Computed values

Crystal  Space group  Case  Functional  Surface energy σ [J/m^2]
sodium sulfide (0 0 1)  #62  d_slab = 8.3 Å  PBEsol  0.4